Computed values

bare TiN(100) slab, reaction Hf(NMe2)4 → C8H23HfN4* + H* (by C-H scission, on the surface's metal atoms; Hf(NMe2)4 = tetrakis(dimethylamido)hafnium) at a full inhibitor layer of aniline (bound by aniline → C6H6N* + ½ H2; 4.5 per nm²), 1.78 nm² supercell by optB88-vdW//r²SCAN+rVV10 (remark: not checked against measurements; from a constrained structure, not a true saddle) => saddle-point energy relative to the isolated reactants 2.59 eV, shift of the transition-state energy by the inhibitor, inhibited less uninhibited surface, each at its best site 4.36 eV